Computed values

Q: What does PBE give for the (11-20) surface of hexagonal MnCoGe [P63/mmc] (4.1 Å film)?
A: The E_vac − E_F is 4.53 eV.

Task: estimate the PBEsol result for Li₄Cu₂AgAl(112̄0) surface [#166] (4.2 Å film).
Answer: E_vac − E_F 2.93 eV

Task: estimate the PBE result for ordered ZrSi₀.₅Ge₀.₅(010) surface [#11] (5.8 Å film).
Answer: E_vac − E_F 3.73 eV

Task: estimate the revPBE result for Mg₃Sc(111) surface [#221] (7.8 Å film).
Answer: E_vac − E_F 3.58 eV

Q: What does PBE give for the (100) surface of NaAlGe [P4/nmm] (6.3 Å film)?
A: The E_vac − E_F is 3.67 eV.

Q: What does PBE give for B2 HfRu(110) surface [#221] (6.8 Å film)?
A: The E_vac − E_F is 4.41 eV.

Q: What does LDA give for SnBi(100) surface [#119] (18.6 Å film)?
A: The E_vac − E_F is 4.34 eV.

Task: estimate the LDA result for Fe₂CoNi(110) surface [#47] (8.1 Å film).
Answer: E_vac − E_F 4.98 eV